CCSD(T)//ωB97X-D3(BJ) run on GaCl2⁻ formation by electron attachment to gas-phase GaFCl2 with loss of a neutral fluorine atom (remark: not checked against measurements) finished: 0 K thermochemical limit for the reaction = 2.19 eV
r²SCAN-D4//ωB97X-D3(BJ) run on gas-phase dissociative ionization e⁻ + InHMe → InH + CH3⁺ + 2 e⁻ (remark: not checked against measurements) finished: 0 K thermochemical limit for the reaction = 11.26 eV
ωB97M-V//ωB97X-D3(BJ) run on the gas-phase dissociative ionization e⁻ + TaCl5(py) → TaCl4(py) + Cl⁺ + 2 e⁻, py: pyridine (remark: not checked against measurements) finished: 0 K thermochemical limit for the reaction = 16.60 eV
ωB97M-V//ωB97X-D3(BJ) run on gas-phase ion-pair formation e⁻ + LaCl3(NHMe2) → LaCl3⁻ + HNMe2⁺ + e⁻ (remark: not checked against measurements) finished: 0 K thermochemical limit for the reaction = 8.27 eV